DFT results

According to r2SCAN, triclinic AsGa2In3NSb3 (space group P1) has an avg. NN distance (As) of 2.449 Å. At the PBEsol level, K4AsP3H4 (space group P1) shows an avg. NN distance (As) of 1.569 Å.